Simulation summary

compound, space group, case, theory, remark, result
cleavage of SiH4* into SiH3* + H* on a tetragonal MoSi2(112) slab terminated by Si and pre-covered by 2.4 (CH3)3CN per nm², -, 1.65 nm² cell, harmonic transition-state theory on rev-vdW-DF2, this method missed its lab check on clean surfaces' barriers, "log₁₀ of the forward rate constant kf (s⁻¹) at 200 °C 0.7; log₁₀ of the forward rate constant kf (s⁻¹) at 300 °C 2.5; log₁₀ of the forward rate constant kf (s⁻¹) at 400 °C 3.7; log10 of the backward rate constant in site⁻¹ s⁻¹ at 300 °C and unit coverages -2.2; log10 of the reactive sticking coefficient at 300 °C, neglecting site blocking by the layer -9.3"
non-crystalline In–Ga–Zn oxide with [In]:[Ga]:[Zn] = 3:2:1, -, "Ga atom (bonded to 6 O; 3.65 Å from the defect) at an O vacancy holding one H (charge +1; as H on metal; the missing O was bonded to 1 In, 2 Ga and 1 Zn; nearest metals Ga at 1.9 Å, In at 2.4 Å, Zn at 2.5 Å, Ga at 2.6 Å and Ga at 3.5 Å)", LAK on r2SCAN geometries, such values missed their lab check; a learned potential made the glass, ⁷¹Ga quadrupolar coupling constant C_Q 15.3 MHz
α-Al2O3, R-3c, "Hf on Al's site next to a vacancy of Al, charge -3, spin 1/2, about C1 symmetry, nucleus: Hf with 6 O at 1.91 to 2.26 Å, part of the defect and with the most spin", HSE06, "hardly checked against measurements for such a metal; the orbital term is left out, and may be large; the isotropic part lacks core polarization", isotropic hyperfine coupling constant of ¹⁷⁷Hf -119 MHz; axial part (A∥ − A_iso)/2 of the ¹⁷⁷Hf hyperfine tensor -20.2 MHz
WSe2, -, "recoiling Se atom, 2H polytype, bonded to 3 W, 150-atom cell at 0 K, at r2SCAN+rVV10's lattice, kicked about 3° off the line of one of its bonds, away from that neighbour, 98° from pointing at a bonded neighbour, 133° from the c axis, on a line that passes 2.3 Å from the Se atom 3.0 Å ahead, one trajectory after a recoil of 10.9 eV", r2SCAN molecular dynamics, -, distance between the recoiling atom and its original site 7.4 fs into the recoil 0.38 angstrom; distance between the recoiling atom and its original site 9.65 fs into the recoil 0.49 angstrom; distance between the recoiling atom and its original site 14.29 fs into the recoil 0.71 angstrom; distance between the recoiling atom and its original site 19.17 fs into the recoil 0.93 angstrom; distance between the recoiling atom and its original site 27.08 fs into the recoil 1.27 angstrom; distance between the recoiling atom and its original site 42.52 fs into the recoil 1.82 angstrom
reaction AlCpI2* → AlI2* + (Cp)* on Al/Cu-terminated θ-CuAl2(101), -, -, optB88-vdW//rev-vdW-DF2, the same calculation in rev-vdW-DF2 missed its lab check, reaction barrier measured from the adsorbed reactant 0.56 eV; transition-state energy referenced to the vapour-phase reactant -1.47 eV
hydroxylated wurtzite ZnO(0001) (5.6 bridging OH/nm²), -, "Cl atom (bonded to Cl) of intact adsorbed Cl2, coverage 0.92 per nm²", r2SCAN ΔSCF on r2SCAN+rVV10 geometries, "not checked against measurements; the slab has an unscreened polarization field; partly dissociated, with a bond stretched by over 18%; at best metastable, as a reacted form is lower; a bond of the surface opens; less sure, as electrons probably drifted into a level that the hole pulls down", Cl 2p3/2 binding energy shift relative to Cl bonded to Cl in gas-phase Cl2 -6.08 eV; Cl 2p3/2 final-state shift with respect to Cl bound to Cl in gas-phase Cl2 -2.90 eV
amorphous oxide of In and Ga in the atomic ratio 3:1, -, "O atom (bonded to 4 In at 2.18 to 2.23 Å), defect-free, quenched sample 7", r2SCAN, such values missed their lab check; a learned potential made the glass, ¹⁷O quadrupolar coupling constant C_Q 2.60 MHz; quadrupolar asymmetry 0.88
first intermediate in the aqueous cleavage of the Ge-O bond of Ge(OH)3-OH by water, -, "3 further explicit waters, in pure water, associative path; at this point: adduct", ωB97M-V/SMD//B3LYP-D4, -, Ge-O WBO (bond to leaving group) 0.73; IAO charge on the central Ge atom 1.74 e; partial charge on the leaving oxygen from intrinsic atomic orbital analysis -0.89 e
the reactant complex of the gas-phase protolysis BBr2OCH3 + CH3OH → BBr(OCH3)2 + HBr, -, singlet, ωB97X-D3(BJ), -, "entropy difference ΔS vs. free reactants (298 K, 1 bar) -169.1 J/(mol K); net Hirshfeld charge on the first reactant moiety -0.38 e"
Al(CH2CHCH2)(CH3)* → Al(CH3)* + CH2CHCH2* on Al-terminated NiAl(100), -, -, harmonic transition-state theory on r2SCAN+rVV10//rev-vdW-DF2, the same calculation in rev-vdW-DF2 missed its lab check on barriers, log₁₀ of the forward rate constant kf (s⁻¹) at 200 °C 12.9; log₁₀ of the forward rate constant kf (s⁻¹) at 300 °C 12.8; log₁₀ of the forward rate constant kf (s⁻¹) at 400 °C 12.8; log10 of the backward rate constant in site⁻¹ s⁻¹ at 300 °C and unit coverages 2.3
(10-10)-oriented AlN whose outermost Al atoms each carry one NH2 and whose outermost N atoms each carry one H, -, "Cl atom (in Cl3Si; bonded to Si; Cl-Si 2.09 Å; one of 2 alike) of the adsorbed product of the step N-H* + SiCl4 → N-SiCl3* + HCl, coverage 1.08 per nm²", PBEsol ΔSCF on r2SCAN+rVV10 geometries, "its lab check passed, but had no case like this; the product may have lower forms", "Cl 2p3/2 BE (vs. E_vac of the adsorbate-free surface, one-point calibration to experiment) 203.08 eV"
amorphous oxide of Ga and Zn in the atomic ratio 1:1, -, "O atom (bonded to 2 Ga and 2 Zn at 1.89 to 2.28 Å) (the lower in coupling of 2 such), defect-free, quenched sample 4", r2SCAN, "such values missed their lab check; a learned potential made the glass; the sign means little, as η is near 1", ¹⁷O quadrupolar coupling constant C_Q 3.00 MHz; quadrupolar asymmetry 0.92
TiSi2, Fddd, "randomly placed Ar atoms on Si sites, 6.2 per 100 lattice sites, or 9% of the Si sites, atoms at rest, averaged over directions", PBEsol + Kubo-Greenwood, many defects may have changed form on relaxing, residual (zero-temperature) resistivity 141 micro-ohm cm; concentration-normalised residual resistivity of the defects 23 μΩ cm per % of sites
orthorhombic Hf0.5Zr0.5O2(100)/amorphous SiO2 stack, -, Si atom (bonded to 4 O at 1.57 to 1.65 Å; 3.5 Å from the defect's centre; 0.9 Å into the amorphous SiO2 from the interface) at an O vacancy with 2 Al in place of Hf and Zr beside it (charge 0; 1.1 Å into the orthorhombic Hf0.5Zr0.5O2 from the interface) in a stack, PBEsol ΔSCF on HSE06 geometries, atoms' shifts narrowly missed their lab check; one small model of the interface; the alloy is an ordered stand-in; the frozen core made Si's shifts 12% too large in test molecules, "Si 2p core-level shift (CLS) referenced to the same atom in the defect-free cell 0.27 eV; initial-state term of ΔEB(Si 2p) relative to the same atom in the defect-free model 0.15 eV; Si 2p ΔBE, final-state part (with defect minus without, same atom) 0.12 eV"
gas-phase dissociation SbCl3(PMe3) → SbCl3 + PMe3, -, -, r2SCAN-D4//ωB97X-D3(BJ), not checked against measurements, ΔE_diss(0 K) 0.75 eV
BCl3 adsorbate on Ge(111) with a complete Ge–Cl termination layer, -, "coverage 0.80 per nm², intact", HSE06-D3//r2SCAN+rVV10, not checked against measurements, adsorption energy E_ads (negative = exothermic) -0.31 eV
a shorted capacitor of polar (Pca21) HfO2 (001) between Ti-ended TiN(111) electrodes, -, "8 cation planes thick, rock-salt TiN strained to fit the film, abrupt single-domain model, polarization counted from cubic fluorite, with 1/2 O added and 1/2 H added for each outermost cation at its top interface, polarized toward the top interface", LDA on r2SCAN+rVV10 geometries, not checked against measurements, electric field in the film perpendicular to the interfaces (positive in the polarisation direction) 0.6 MV/cm
amorphous SiO2 with a surface OH density of 4.1 nm⁻², -, "C atom (in C12H33HfN4; bonded to 3 H and C; C-C 1.52 Å) of reacted Hf(NEtMe)4 (turned into C12H33HfN4 (with H from the slab, on O)), coverage 0.69 per nm²", PBEsol ΔSCF on r2SCAN+rVV10 geometries, "not checked against measurements; one small patch, and a learned potential made the glass; the surface is metastable, as it has a lower form; other products may be lower", shift in C 1s binding energy from that of C bonded to 3 H and another C in tetrakis(ethylmethylamino)hafnium vapour -0.01 eV
single-layer α-In2Se3-structured Al2S2Se with atomic planes S/Al/S/Al/Se from the bottom up, -, "the polar form is the one with its fourfold metal below, uniform polarization reversal at fixed lattice", HSE06 on r2SCAN+rVV10 geometries, not checked against measurements; not at this method's own saddle, polarization reversal barrier out of the polar state 208.68 meV per 5-atom cell
amorphous oxide of Ga and Zn in the atomic ratio 2:1, -, "O atom (bonded to 2 Ga and 1 Zn; 3.39 Å from the defect) at interstitial H (charge -1; as H on metal; nearest metals Ga at 1.6 Å, Zn at 2.5 Å, Zn at 3.0 Å, Zn at 3.1 Å and Zn at 3.2 Å)", LAK on r2SCAN geometries, such values missed their lab check; a learned potential made the glass; usually not the lowest form at this charge, ¹⁷O quadrupolar coupling constant C_Q 4.52 MHz
Ti on W's site in free-standing monolayer WSSe (Janus 2H), -, -, dielectric-dependent range-separated hybrid r2SCAN, depends on the cell's size; such values missed their lab check, (0/+) charge transition level above the VBM 0.24 eV; donor ionization energy (0/+) 2.52 eV; defect level ε(+1/0) with respect to the vacuum level -5.87 eV
"lone Ni ad-atom directly on ZrN(100), with no layer in between", -, -, r2SCAN+rVV10, the program warned about an electronic state, "distance to the closest Zr atom at the transition state for the easiest surface hop 2.52 angstrom; height h at the TS of the most favorable hop, above the top atom of the clean surface 1.99 angstrom; Bader charge at the saddle point for the most favorable hop -0.69 e; abs(ms) of the adatom from Hirshfeld partitioning, saddle point of the lowest-barrier hop 0.00 μB"
[CH3][N]1[Si]2[N]([CH3])[C]12[CH3] adsorbed on Ni(111), -, -, RPBE//rev-vdW-DF2, the same calculation in rev-vdW-DF2 missed its lab check, "E_form using CH4, NH3, SiH4 and H2 gases as references 3.93 eV"
4H-SiC(0001) slab with one OH adsorbed on every first-layer Si atom, -, "band of the bend of OH bonded to Hf and Si (the higher in wavenumber of 2 such; one mode per cell) at the reacting site after the step O-H* + Hf(NMe2)4 → O-Hf(NMe2)3* + HNMe2, 1.0 nm² cell", rev-vdW-DF2, not checked against measurements; an idealized termination; the product may have lower forms, IR intensity per cell with the field normal to the surface 34 km/mol